Calculated properties

Crystal, Symmetry, Method, Cell volume per atom [Å³ per atom]
ZrAgZn, P-62m, N12, 18